Simulation summary

2H-LiNbSe2 by r2SCAN shifted to the HSE06 gap -> refractive index in the long-wavelength limit 3.50, electronic part of the relative permittivity (εel) 12.2, optical constant n at 589 nm 4.87, optical anisotropy Δn in the long-wavelength limit 0.771, birefringence at a wavelength of 589 nm 1.944, optical absorption edge at 1 μm⁻¹ (direct transitions only) 1.66 eV